DFT results

* Si, Y_{i} center, charge +1, spin 1, about C3v symmetry, nucleus: Si with 4 Si at 2.31 to 2.55 Å and 1 Y at 2.57 Å, 2.57 Å from the atom with the most spin, mean of 3 alike: HSE06 (remark: the ground state is unsure; the isotropic part lacks core polarization) isotropic ²⁹Si hyperfine coupling a -37.8 MHz, axial ²⁹Si hyperfine coupling b (A∥ = a + 2b) -1.75 MHz